WC predicts that tetragonal Be2SeTe(110) surface [I-42d, No. 122] (film 9.5 angstroms in thickness) (remark: doubtful: it includes the strain energy of another functional's geometry) has a specific surface energy of 0.72 J m-2.
r²SCAN predicts that tetragonal Mg4ZnSn3(110) surface [P4/mmm, No. 123] (film 11.3 angstroms in thickness) has a specific surface energy of 0.58 J m-2.
r²SCAN gives tetragonal CaAg4P2(001) surface [P42/mnm, No. 136] (film 6.1 angstroms in thickness) a specific surface energy of 0.86 J m-2.
SevenNet-0 (machine-learned potential) predicts that cubic ZrAu2Ga(110) surface [Fm-3m, No. 225] (film 4.6 angstroms in thickness) has a specific surface energy of 0.79 J m-2.